harmonic transition-state theory on rev-vdW-DF2 run on bond scission of adsorbed (CH3)3CN that gives CH3C(CH2)(CH3)N* and H* on molybdenum (111) (remark: this method missed its lab check on barriers) finished: decadic logarithm of the forward rate coefficient in s⁻¹ at 200 °C = 7.3, decadic logarithm of the forward rate coefficient in s⁻¹ at 300 °C = 8.2, decadic logarithm of the forward rate coefficient in s⁻¹ at 400 °C = 8.8, log10 of the reverse reaction rate per site in s⁻¹ at unit coverages and 300 °C = 5.3
harmonic transition-state theory on rev-vdW-DF2 run on reaction AlH2* + CuCl* → AlH2Cl* + Cu* on Cu(111) (remark: this method missed its lab check on barriers; the saddle is only one stage's, and another may be higher; a lower minimum lies just before the saddle; DFT didn't follow the whole path) finished: log10 of the forward rate coefficient in s⁻¹ per surface site at 200 °C, for unit coverages of the reactants = 13.0, log10 of the forward rate coefficient in s⁻¹ per surface site at 300 °C, for unit coverages of the reactants = 13.1, log10 of the forward rate coefficient in s⁻¹ per surface site at 400 °C, for unit coverages of the reactants = 13.1
harmonic transition-state theory on r2SCAN+rVV10//rev-vdW-DF2 run on fluorine loss from adsorbed SiH2F2 (SiH2F2* → SiH2F* + F*) on the Mo/Si-terminated (110) slab of tetragonal MoSi2 (remark: the same calculation in rev-vdW-DF2 missed its lab check on barriers; it probably has a faster way to split) finished: decadic logarithm of the forward rate coefficient in s⁻¹ at 200 °C = 2.8, decadic logarithm of the forward rate coefficient in s⁻¹ at 300 °C = 4.6, decadic logarithm of the forward rate coefficient in s⁻¹ at 400 °C = 5.9, log10 of the reverse reaction rate per site in s⁻¹ at unit coverages and 300 °C = 9.9, log₁₀ of the surface reaction probability per collision from the gas phase at 300 °C = -0.1
harmonic transition-state theory on rev-vdW-DF2 run on reaction Ru(cymene)(chd)* + O* → Ru(cyclo[C(CH(CH2)(CH3))CHCHC(CH3)CHCH])(chd)* + OH* on Ru(10-15) precovered with 5.9 O per nm², 1.69 nm² cell, chd: 1,3-cyclohexadiene, cymene: p-cymene (remark: this method missed its lab check on clean surfaces' barriers; the layer rearranges into a higher form than its reference, and a lower one may exist; an adsorbed state may be short-lived; it may split as it lands; the search may have missed a lower arrangement of the layer; may be too fast, as any rise to the separated fragments isn't counted) finished: log10 of the forward rate coefficient in s⁻¹ per surface site at 200 °C, for unit coverages of the reactants = -0.5, log10 of the forward rate coefficient in s⁻¹ per surface site at 300 °C, for unit coverages of the reactants = 1.7, log10 of the forward rate coefficient in s⁻¹ per surface site at 400 °C, for unit coverages of the reactants = 3.2
harmonic transition-state theory on RPBE//rev-vdW-DF2 run on elementary step CH3C* + * → CH3* + C* on Ir(211) finished: decadic logarithm of the forward rate coefficient in s⁻¹ at 200 °C = -2.9, decadic logarithm of the forward rate coefficient in s⁻¹ at 300 °C = 0.0, decadic logarithm of the forward rate coefficient in s⁻¹ at 400 °C = 2.0, log10 of the reverse reaction rate per site in s⁻¹ at unit coverages and 300 °C = 2.9
harmonic transition-state theory on r2SCAN+rVV10//rev-vdW-DF2 run on the reaction Al(CH3)F* → AlF* + CH3* on Al-terminated Al3Ta(110) (remark: the same calculation in rev-vdW-DF2 missed its lab check on barriers; the saddle has no imaginary mode on a rigid slab) finished: decadic logarithm of the forward rate coefficient in s⁻¹ at 200 °C = 2.5, decadic logarithm of the forward rate coefficient in s⁻¹ at 300 °C = 4.4, decadic logarithm of the forward rate coefficient in s⁻¹ at 400 °C = 5.7, log10 of the reverse reaction rate per site in s⁻¹ at unit coverages and 300 °C = 12.3
harmonic transition-state theory on RPBE//rev-vdW-DF2 run on TiI2* + H* → TiI* + HI* on γ-TiAl(110) (Al termination) (remark: may include the slab's own magnetism; only an estimate, as no saddle converged) finished: log10 of the forward rate coefficient in s⁻¹ per surface site at 200 °C, for unit coverages of the reactants = -8.7, log10 of the forward rate coefficient in s⁻¹ per surface site at 300 °C, for unit coverages of the reactants = -4.6, log10 of the forward rate coefficient in s⁻¹ per surface site at 400 °C, for unit coverages of the reactants = -1.8
harmonic transition-state theory on rev-vdW-DF2 run on reaction Mo(NH2)(Cp)* → MoCp(NH)* + H* on Mo/N-terminated β-Mo2N(001) (remark: this method missed its lab check on barriers) finished: decadic logarithm of the forward rate coefficient in s⁻¹ at 200 °C = 4.4, decadic logarithm of the forward rate coefficient in s⁻¹ at 300 °C = 5.9, decadic logarithm of the forward rate coefficient in s⁻¹ at 400 °C = 7.0, log10 of the reverse reaction rate per site in s⁻¹ at unit coverages and 300 °C = 1.6